Simulation summary

We ran PBEsol ΔSCF on r2SCAN+rVV10 geometries on a surface Al atom (bonded to 3 O, and to N of the adsorbate; 2.2 Å below the adsorbate-free surface's top heavy atom) beside the adsorbed product of the step O-H* + SiH(NMe2)3 → O-SiH(NMe2)2* + HNMe2 on chlorinated α-Al2O3(0001), with 5.1 terminal Cl and 5.1 bridging OH per nm² (coverage 0.73 per nm²) (remark: its lab check passed, but had no case like this; the product may have lower forms) and found that its Al 2p3/2 binding energy shift relative to the substrate peak is 0.02 eV.